Calculated properties

Task: estimate the r2SCAN meta-GGA result for Ba₃CoC₄ (C2/m, no. 12).
Answer: states at the Fermi level 0.34 per eV per atom

Task: estimate the r2SCAN meta-GGA result for CrTiS₃ (R3̄, no. 148).
Answer: states at the Fermi level 0.23 per eV per atom

Task: estimate the r2SCAN meta-GGA result for Cu₃Au₂Ge (Cmmm, no. 65).
Answer: states at the Fermi level 0.28 per eV per atom

Task: estimate the r2SCAN meta-GGA result for Mn₂TiTe₄ (C2/m, no. 12).
Answer: states at the Fermi level 0.35 per eV per atom

Q: What does r2SCAN meta-GGA give for Mo₃Cr₂MnB₄ (Amm2, no. 38)?
A: The states at the Fermi level is 0.44 per eV per atom.

Task: estimate the r2SCAN meta-GGA result for TmAlSi (Cmcm, no. 63).
Answer: states at the Fermi level 0.27 per eV per atom

Task: estimate the r2SCAN meta-GGA result for La2Cu3Au2 (C2/m).
Answer: states at the Fermi level 0.51 per eV per atom

Task: estimate the r2SCAN meta-GGA result for ZrAgZn (P6̄m2, no. 187).
Answer: states at the Fermi level 0.58 per eV per atom

Task: estimate the r2SCAN meta-GGA result for SrRuIrSn₂ (P4/nmm, no. 129).
Answer: states at the Fermi level 0.63 per eV per atom

Q: What does r2SCAN meta-GGA give for LaPd₆Ge₄ (P6̄m2, no. 187)?
A: The states at the Fermi level is 0.49 per eV per atom.

Q: What does r2SCAN meta-GGA give for LaCuSn₂ (Cmcm, no. 63)?
A: The states at the Fermi level is 0.25 per eV per atom.

Q: What does r2SCAN meta-GGA give for Ba₆ZnIn₅ (Cmmm, no. 65)?
A: The states at the Fermi level is 0.79 per eV per atom.

Q: What does r2SCAN meta-GGA give for Sr2Cu9Al (Cmmm)?
A: The states at the Fermi level is 0.45 per eV per atom.

Q: What does r2SCAN meta-GGA give for Sc₆Ga₃Al (P2₁/m, no. 11)?
A: The states at the Fermi level is 0.62 per eV per atom.

Q: What does r2SCAN meta-GGA give for Ca8RuAg2 (Cm)?
A: The states at the Fermi level is 0.64 per eV per atom.

Q: What does r2SCAN meta-GGA give for D022 niobium trialuminide?
A: The states at the Fermi level is 0.13 per eV per atom.

Task: estimate the r2SCAN meta-GGA result for Y5ZrRh6 (Immm).
Answer: states at the Fermi level 0.53 per eV per atom

Q: What does r2SCAN meta-GGA give for La3Rh2Ga4 (C2/m)?
A: The states at the Fermi level is 0.72 per eV per atom.

Task: estimate the r2SCAN meta-GGA result for Nb₆CP₂ (C2/m, no. 12).
Answer: states at the Fermi level 0.41 per eV per atom

Task: estimate the r2SCAN meta-GGA result for MgHf2Cu2 (P4/mbm).
Answer: states at the Fermi level 0.69 per eV per atom

Q: What does r2SCAN meta-GGA give for HfTiSi (P-62m)?
A: The states at the Fermi level is 0.42 per eV per atom.

Q: What does r2SCAN meta-GGA give for ZrOsP (P6̄2m, no. 189)?
A: The states at the Fermi level is 0.67 per eV per atom.

Task: estimate the r2SCAN meta-GGA result for Y₄PtIn (F4̄3m, no. 216).
Answer: states at the Fermi level 0.88 per eV per atom

Q: What does r2SCAN meta-GGA give for CaNi6Ga4 (P-6m2)?
A: The states at the Fermi level is 0.46 per eV per atom.

Task: estimate the r2SCAN meta-GGA result for HfZnIn₂ (P4/mmm, no. 123).
Answer: states at the Fermi level 0.27 per eV per atom

Task: estimate the r2SCAN meta-GGA result for Ti10Ge3As3 (P-62m).
Answer: states at the Fermi level 0.68 per eV per atom

Q: What does r2SCAN+U give for Ba₂NiTaO₆ (Fm3̄m, no. 225)?
A: The states at the Fermi level is 0.17 per eV per atom.

Task: estimate the r2SCAN meta-GGA result for Y₃RuN (Cmcm, no. 63).
Answer: states at the Fermi level 0.41 per eV per atom

Q: What does r2SCAN meta-GGA give for Sr₂Ag (C2/m, no. 12)?
A: The states at the Fermi level is 0.79 per eV per atom.

Task: estimate the r2SCAN meta-GGA result for V₂FePt₂ (C2/m, no. 12).
Answer: states at the Fermi level 0.88 per eV per atom

Q: What does r2SCAN meta-GGA give for HfTi₂Ni₂Pd₂As₄ (Pm, no. 6)?
A: The states at the Fermi level is 0.16 per eV per atom.

Task: estimate the r2SCAN meta-GGA result for HfTi₂ (Cmcm, no. 63).
Answer: states at the Fermi level 0.88 per eV per atom